When a film of tetragonal MnAl(101) on monoclinic Al2O3(100), fit 2 is calculated with r2SCAN+rVV10, the shortest interatomic distance across the interface is 2.20 Å and the interface dipole potential step ΔV is 0.960 eV. When Bi(0001) on ZrO2(100) (polar orthorhombic hafnia structure) is calculated with r2SCAN+rVV10 (remark: this method failed a lab check: a work of adhesion's change between two substrates), the ideal work of separation (W_sep) is 0.400 J m-2, the work of adhesion (capped at twice the metal surface energy) is 0.396 J m-2 and the Young–Dupré contact angle is 74.1 degrees. When a film of cubic AgBr(100) on tetragonal CuInSe2(110), fit 2 is calculated with r2SCAN+rVV10, the separation work is 0.516 J m-2, the shortest interatomic distance across the interface is 2.69 Å and the interface dipole potential step ΔV is -0.0183 eV. We ran r2SCAN+rVV10 with HSE06 band edges on Ag(111) on KBr(110) and found that its φ_Bn is 2.33 eV. Measurements on Ag on KBr find a Schottky barrier for electrons of 4.3 eV (single crystal, evaporated Ag contact, photoelectric threshold and Fowler analysis, internal photoemission). When a film of orthorhombic Pd7Se4(100) on α-W(110), fit 2 is calculated with r2SCAN+rVV10, the separation work is 3.87 J m-2, the shortest interatomic distance across the interface is 2.56 Å and the contact potential difference V_CPD is 0.137 eV. When a film of orthorhombic KNbO3(010) on cubic Mg2Sn(111), fit 3 is calculated with r2SCAN+rVV10, the separation work is 0.999 J m-2, the shortest interatomic distance across the interface is 1.91 Å and the interface dipole potential step ΔV is 0.542 eV. When a MoS2/PtSe2 van der Waals heterostructure is calculated with r2SCAN+rVV10 with HSE06 band edges (remark: this method failed a lab check: barrier for holes), the valence-band offset (PtSe2 minus MoS2) is 0.364 eV. We ran r2SCAN+rVV10 with HSE06 band edges on Fm-3m BaTe(100) on Fm-3m NaF(100), fit 2 and found that its valence-band offset (BaTe minus NaF) is 4.99 eV and its conduction-band offset (BaTe minus NaF) is -1.81 eV. When Ga2SrAs2O7 (Pnma, #62) (carriers: electrons) is calculated with HSE06 hybrid DFT, the minimum direct CB1–CB2 splitting near the CBM (HSE06, up to 5 eV) is 0.00 eV. When Mo(110) on CaWO4(001) (scheelite structure) is calculated with r2SCAN+rVV10, the interfacial distance is 1.69 Å. When CoAl(110) on LaAlO3(10−14) (rhombohedral perovskite structure) is calculated with r2SCAN+rVV10 (remark: this method failed a lab check: a work of adhesion's change between two substrates), the ideal work of separation (W_sep) is 1.41 J m-2, the work of adhesion (capped at twice the metal surface energy) is 1.41 J m-2 and the Young–Dupré contact angle is 118 degrees. When a film of rock-salt KF(100) on α-CdP2(100), fit 2 is calculated with r2SCAN+rVV10, the separation work is 0.287 J m-2, the shortest interatomic distance across the interface is 2.35 Å and the interface dipole potential step ΔV is -1.83 eV.